Calculations on hexagonal Mn₆NiBi₂ in P6̄2m (-1% equibiaxial strain in (101̄0)) with optB88-vdW yield a mean density of states in a window of roughly ±0.2 eV centred on EF of 0.516 states/eV per atom and a maximum atom-resolved spin moment of 3.853 μ_B.

Calculations on trigonal Zr₃TiC₂Pb₂ in P3m1 with HISS+SOC yield a mean density of states in a window of roughly ±0.2 eV centred on EF of 0.346 states/eV per atom.